Computed values

| crystal | space group | theory | result | measured |
|---|---|---|---|---|
| Th(TeO3)2 | P21/c | r2SCAN | density 6.61 g/cm³; energy above competing phases -32 meV/atom; cohesive energy 5.19 eV/atom | Th(TeO3)2 (cubic): density = 5.95 g/cm³ (X-ray density, powder X-ray diffraction) |
| KLaP2Se6 | P21 | r2SCAN+rVV10 | density 4.36 g/cm³; energy above competing phases 5 meV/atom; cohesive energy 3.86 eV/atom | - |
| Li<sub>3</sub>Ni<sub>4</sub>SbO<sub>8</sub> | C2/m, monoclinic | r2SCAN+U | density 5.60 g/cm³; energy above competing phases 38 meV/atom | - |
| Cs2CdF4 | I4/mmm | r2SCAN | density 5.10 g/cm³; energy above competing phases -8 meV/atom; cohesive energy 3.63 eV/atom | - |
| Ba<sub>4</sub>MnO<sub>5</sub> | P-1, triclinic | r2SCAN+U | density 5.88 g/cm³; energy above competing phases 37 meV/atom | - |
| TlBr2 | I41/a | r2SCAN+rVV10 | density 5.73 g/cm³; cohesive energy 2.48 eV/atom | - |
| MnNb3N3 | Pm-3m | r2SCAN | density 7.64 g/cm³; energy above competing phases 195 meV/atom; cohesive energy 6.22 eV/atom; states at Fermi level 0.27 per eV per atom | - |
| Zr<sub>3</sub>N<sub>3</sub>SCl | R-3m, rhombohedral | r2SCAN+rVV10 | density 5.12 g/cm³; energy above competing phases 7 meV/atom; cohesive energy 6.68 eV/atom | - |